Computed values

According to DFT-PBEsol, a Se-on-O substitution in Sc6Al2O (space group Fm-3m, #225) (1 out of 4) has a near-Fermi-level density of states (DOS, window half-width ≈ 0.4 eV) of 0.975 states/eV per atom.

According to DFT-PBEsol, Ni substituting for Pd in Mg5Pd (space group P31m) (1 in 12) has a near-Fermi-level density of states (DOS, window half-width ≈ 0.4 eV) of 0.390 states/eV per atom.

At the r²SCAN+SOC level, a Mg-on-Sc substitution (15-fold site) in Sc5Si3 (space group P63/mcm, #193) (1 out of 20) shows a near-Fermi-level density of states (DOS, window half-width ≈ 0.4 eV) of 0.588 states/eV per atom.

According to r²SCAN+rVV10, Y2Ni4AlGe3 (space group P-4m2, #115) has a near-Fermi-level density of states (DOS, window half-width ≈ 0.4 eV) of 0.573 states/eV per atom.

At the DFT-r2SCAN level, a Li-on-Mg substitution in Sr4Mg3 (space group Cmmm, #65) (1 out of 12) shows a near-Fermi-level density of states (DOS, window half-width ≈ 0.4 eV) of 1.022 states/eV per atom.

According to optB88-vdW, a neutral Se-on-W antisite defect (site 1 of 2) in ordered TaWS1.5Se2.5 (space group P3m1, #156) (48-atom simulation cell) has a near-Fermi-level density of states (DOS, window half-width ≈ 0.4 eV) of 0.419 states/eV per atom.

According to DFT-HSE06, a N-on-O substitution in ScGeO (space group P4/nmm, #129) (1 out of 8) (remark: doubtful) has a near-Fermi-level density of states (DOS, window half-width ≈ 0.4 eV) of 0.149 states/eV per atom.

According to r²SCAN+D3(BJ)-ATM, a neutral Rh-on-Ga antisite defect (5-fold site) in ordered LaRh2Ga1.5Al0.5 (space group P-4m2, #115) (30-atom simulation cell) has a near-Fermi-level density of states (DOS, window half-width ≈ 0.4 eV) of 0.520 states/eV per atom.

At the DFT-HSE06 level, Fe3Ni (space group P2/m) shows a near-Fermi-level density of states (DOS, window half-width ≈ 0.4 eV) of 0.342 states/eV per atom, an electron spin polarization in an energy window around E_F of -31.66 % and a largest atomic spin magnetic moment of 3.146 Bohr magnetons.

According to DFT-PBEsol, a neutral vacant Ir site in IrCoCuSi (space group F-43m, #216) (32-atom simulation cell) has a near-Fermi-level density of states (DOS, window half-width ≈ 0.4 eV) of 0.751 states/eV per atom.

According to DFT-r2SCAN, As substituting for P in Y2Pd6P3 (space group P31m) (1 in 9) has a near-Fermi-level density of states (DOS, window half-width ≈ 0.4 eV) of 0.413 states/eV per atom.

According to DFT-PBEsol, a neutral C vacancy (site 3 of 3) in ZrTi7C4 (space group Pm) (36-atom cell) has a near-Fermi-level density of states (DOS, window half-width ≈ 0.4 eV) of 0.720 states/eV per atom.

At the DFT-r2SCAN level, Pt3AgCu8 (space group Pmmm) shows a near-Fermi-level density of states (DOS, window half-width ≈ 0.4 eV) of 0.413 states/eV per atom.

At the DFT-PBEsol level, ordered Ge0.75Si0.25C (space group Pm, #6) shows a near-Fermi-level density of states (DOS, window half-width ≈ 0.4 eV) of 0.220 states/eV per atom.

At the DFT-HSE06 level, Ni substituting for Pt in Ca2Pt2In (space group C2/c) (8.33% Ni) shows a near-Fermi-level density of states (DOS, window half-width ≈ 0.4 eV) of 0.310 states/eV per atom.

At the DFT-r2SCAN level, Ga2PSb (space group C2/m) shows a near-Fermi-level density of states (DOS, window half-width ≈ 0.4 eV) of 0.379 states/eV per atom.

At the DFT (LDA) level, Sn substituting for Ge (site 2 of 3) in Ge3Sb2SeTe5 (space group P1) (1 in 9) (remark: doubtful) shows a near-Fermi-level density of states (DOS, window half-width ≈ 0.4 eV) of 0.260 states/eV per atom.

At the DFT-PBEsol level, a Zr-on-Ti substitution (next to 5 C and 1 N) in TiHfCN (space group P4mm, #99) (1 out of 12) shows a near-Fermi-level density of states (DOS, window half-width ≈ 0.4 eV) of 0.287 states/eV per atom.

At the DFT-r2SCAN level, a Mg-on-Ag substitution (next to 12 Ag) in Ag3Cu4 (space group R-3m, #166) (8.33% Mg doping) shows a near-Fermi-level density of states (DOS, window half-width ≈ 0.4 eV) of 0.274 states/eV per atom.

At the DFT (LDA) level, a neutral Ca-on-Sr antisite defect (site 2 of 2) in Sr3Ca4Zn (space group P4/mmm, #123) (32-atom simulation cell) shows a near-Fermi-level density of states (DOS, window half-width ≈ 0.4 eV) of 1.143 states/eV per atom.

According to DFT-PBEsol, C substituting for B in VW2B2 (space group P4/mbm) (1 in 12) has a near-Fermi-level density of states (DOS, window half-width ≈ 0.4 eV) of 0.471 states/eV per atom.

According to PBEsol+D3, a neutral Al-on-Mg antisite (site 1 of 2) in Mg3AlB8 (space group P6/mmm) (48-atom cell) has a near-Fermi-level density of states (DOS, window half-width ≈ 0.4 eV) of 0.174 states/eV per atom.

At the DFT-PBEsol level, a Si-on-Sn substitution (site 3 of 3) in Sn3Ge4 (space group P-1, #2) (1 out of 12) shows a near-Fermi-level density of states (DOS, window half-width ≈ 0.4 eV) of 0.085 states/eV per atom.

According to rVV10, PdSnS4 (space group P2/m, #10) has a near-Fermi-level density of states (DOS, window half-width ≈ 0.4 eV) of 0.172 states/eV per atom.

According to DFT-r2SCAN, ordered InP0.5As0.5 (space group P4/mmm, #123) has a near-Fermi-level density of states (DOS, window half-width ≈ 0.4 eV) of 0.497 states/eV per atom.

At the mBEEF level, a Pd-on-Pt substitution (next to 4 Al, 4 Ni and 4 Pt) in Pt4Ni3Al2 (space group C2/m, #12) (1 out of 16) shows a near-Fermi-level density of states (DOS, window half-width ≈ 0.4 eV) of 0.964 states/eV per atom.

According to DFT-r2SCAN, a neutral C vacancy (site 6 of 6) in TiSi4TaC6 (space group P3m1) (48-atom cell) has a near-Fermi-level density of states (DOS, window half-width ≈ 0.4 eV) of 0.164 states/eV per atom.

According to DFT-r2SCAN, Hf substituting for Nb in TaNbC2 (space group P4/nmm) (1 in 8) has a near-Fermi-level density of states (DOS, window half-width ≈ 0.4 eV) of 0.316 states/eV per atom.

At the DFT-HSE06 level, a P-on-N substitution in Sr2RhPtN (space group P4/mmm, #123) (1 out of 6) shows a near-Fermi-level density of states (DOS, window half-width ≈ 0.4 eV) of 0.226 states/eV per atom.

At the SG4 level, a neutral Au-on-Cu antisite defect in AuCu2Sn3 (space group P63/mmc, #194) (36-atom simulation cell) shows a near-Fermi-level density of states (DOS, window half-width ≈ 0.4 eV) of 0.318 states/eV per atom.

At the DFT (LDA) level, RhCoZnGa (space group F-43m, #216) shows a near-Fermi-level density of states (DOS, window half-width ≈ 0.4 eV) of 0.651 states/eV per atom.

At the GAM level, a Mo-on-W substitution (site 3 of 3) in V2W3C2N3 (space group P3m1, #156) (1 out of 12) shows a near-Fermi-level density of states (DOS, window half-width ≈ 0.4 eV) of 0.265 states/eV per atom.